First-principles data

Task: estimate the r²SCAN result for Ba₃(BO₃)P in P6₃/mmc, no. 194 (at a temperature of 300 K).
Answer: phonon frequency below which 50% of the heat is carried 38 cm^-1 and phonon frequency below which 90% of the heat is carried 165 cm^-1

Q: What does r²SCAN give for YAu₂(SO₄)₄ in C2/m, no. 12 (at a temperature of 600 K)?
A: The phonon frequency below which 50% of the heat is carried is 47 cm^-1 and the phonon frequency below which 90% of the heat is carried is 441 cm^-1.

Q: What does r²SCAN give for MnPd2 in Pnma (at 300 K)?
A: The phonon frequency below which 50% of the heat is carried is 71 cm^-1 and the phonon frequency below which 90% of the heat is carried is 146 cm^-1.

Task: estimate the r2SCAN+rVV10 result for NiGeSe₃ in C2/m, no. 12 (at a temperature of 600 K).
Answer: phonon frequency below which 50% of the heat is carried 62 cm^-1 and phonon frequency below which 90% of the heat is carried 119 cm^-1

Task: estimate the r²SCAN result for SrCu₂O₄ in I4₁/a, no. 88 (at a temperature of 600 K).
Answer: phonon frequency below which 50% of the heat is carried 66 cm^-1 and phonon frequency below which 90% of the heat is carried 152 cm^-1

Task: estimate the r2SCAN+U result for Li₂CoW₂O₈ in P1̄, no. 2 (at a temperature of 600 K).
Answer: phonon frequency below which 50% of the heat is carried 67 cm^-1 and phonon frequency below which 90% of the heat is carried 353 cm^-1

Q: What does r²SCAN give for Cu3MnSe2S2 in Cmm2 (at 300 K)?
A: The phonon frequency below which 50% of the heat is carried is 32 cm^-1 and the phonon frequency below which 90% of the heat is carried is 63 cm^-1.

Task: estimate the r²SCAN result for hexagonal BaTcO₃ (at a temperature of 600 K).
Answer: phonon frequency below which 50% of the heat is carried 60 cm^-1 and phonon frequency below which 90% of the heat is carried 206 cm^-1

Task: estimate the r2SCAN+U result for NaLaCoWO₆ in P2₁, no. 4 (at a temperature of 300 K).
Answer: phonon frequency below which 50% of the heat is carried 51 cm^-1 and phonon frequency below which 90% of the heat is carried 167 cm^-1

Q: What does r2SCAN+U give for CoU2O6 in P321 (at 600 K)?
A: The phonon frequency below which 50% of the heat is carried is 43 cm^-1 and the phonon frequency below which 90% of the heat is carried is 113 cm^-1.

Task: estimate the r2SCAN+U+rVV10 result for Cs₃V₂Br₉ in P6₃/mmc, no. 194 (at a temperature of 300 K).
Answer: phonon frequency below which 50% of the heat is carried 22 cm^-1 and phonon frequency below which 90% of the heat is carried 56 cm^-1

Q: What does r2SCAN+rVV10 give for Ba₃Mg₂Sb₄ in C2/m, no. 12 (at a temperature of 300 K)?
A: The phonon frequency below which 50% of the heat is carried is 43 cm^-1 and the phonon frequency below which 90% of the heat is carried is 83 cm^-1.

Task: estimate the r2SCAN+U result for BaMn₂O(PO₄)₂ in C2, no. 5 (at a temperature of 600 K).
Answer: phonon frequency below which 50% of the heat is carried 56 cm^-1 and phonon frequency below which 90% of the heat is carried 178 cm^-1

Task: estimate the r²SCAN result for NaPrO2 in I41/amd (at 300 K).
Answer: phonon frequency below which 50% of the heat is carried 57 cm^-1 and phonon frequency below which 90% of the heat is carried 205 cm^-1

Task: estimate the r2SCAN+rVV10 result for SnB2O3F2 in P31m (at 300 K).
Answer: phonon frequency below which 50% of the heat is carried 60 cm^-1 and phonon frequency below which 90% of the heat is carried 530 cm^-1

Task: estimate the r2SCAN+rVV10 result for B4 magnesium selenide (at a temperature of 300 K).
Answer: phonon frequency below which 50% of the heat is carried 60 cm^-1 and phonon frequency below which 90% of the heat is carried 102 cm^-1

Task: estimate the r²SCAN result for SrGaS₃ in P1̄, no. 2 (at a temperature of 300 K).
Answer: phonon frequency below which 50% of the heat is carried 36 cm^-1 and phonon frequency below which 90% of the heat is carried 108 cm^-1

Q: What does r²SCAN give for CaMgSn in P-62m (at 300 K)?
A: The phonon frequency below which 50% of the heat is carried is 46 cm^-1 and the phonon frequency below which 90% of the heat is carried is 95 cm^-1.

Task: estimate the r²SCAN result for Pr₃Si₂O₈Cl in C2/c, no. 15 (at a temperature of 600 K).
Answer: phonon frequency below which 50% of the heat is carried 64 cm^-1 and phonon frequency below which 90% of the heat is carried 536 cm^-1

Q: What does r²SCAN give for RhPS in P213 (at 600 K)?
A: The phonon frequency below which 50% of the heat is carried is 100 cm^-1 and the phonon frequency below which 90% of the heat is carried is 199 cm^-1.

Q: What does r²SCAN give for Gd5Y3O12 in I212121 (at 300 K)?
A: The phonon frequency below which 50% of the heat is carried is 47 cm^-1 and the phonon frequency below which 90% of the heat is carried is 93 cm^-1.

Task: estimate the r²SCAN result for CuMg14AlO16 in Pmmm (at 300 K).
Answer: phonon frequency below which 50% of the heat is carried 85 cm^-1 and phonon frequency below which 90% of the heat is carried 349 cm^-1

Task: estimate the r²SCAN result for zinc fluorotitanate (ZnTiF₆) in R3̄, no. 148 (at a temperature of 300 K).
Answer: phonon frequency below which 50% of the heat is carried 65 cm^-1 and phonon frequency below which 90% of the heat is carried 264 cm^-1

Task: estimate the r²SCAN result for lanthanum stannate pyrochlore (at a temperature of 600 K).
Answer: phonon frequency below which 50% of the heat is carried 51 cm^-1 and phonon frequency below which 90% of the heat is carried 180 cm^-1